compound	case	theory	remark	result
hydrogenated amorphous silicon carbonitride (SiCN:H) with 21% H (modelled as Si46N32C26H28)	reaction Si-N + H2 → Si-H + H-N of one molecule with one Si-N bond, at one 1.81 Å bond picked as typical, with the attacked Si bonded to 3 N and 1 C, and the leaving N to 3 Si at angles of 113° and 121° to the bond, with the molecule beside it, before it reacts	r2SCAN+rVV10	the glass is a bond-switching model; other bonds change too	Si(attacked)–N(leaving) distance 1.81 angstrom; r(Si_attacked–H_mol) for the molecule's attacking atom 3.45 angstrom; distance d(H–H) between the molecule's attacking atom and the atom being transferred 0.74 angstrom; distance between the leaving N and the transferred H 2.56 angstrom
Si40O40N18C10H14 model of amorphous SiOCN with 11 at.% hydrogen	reaction Si-N + H2S → Si-SH + H-N of one molecule with one Si-N bond, at one 1.74 Å bond picked for a low transition state, with the attacked Si bonded to 1 O, 1 N and 2 C, and the leaving N to 1 H and 2 Si at angles of 113° and 121° to the bond, with the molecule beside it, before it reacts	r2SCAN+rVV10	the glass is a bond-switching model	Si(attacked)–N(leaving) distance 1.73 angstrom; distance of the molecule's sulfur atom from the attacked silicon atom 3.45 angstrom; distance between the attacking molecule's sulfur and the transferring hydrogen 1.34 angstrom; distance between the leaving N and the transferred H 4.75 angstrom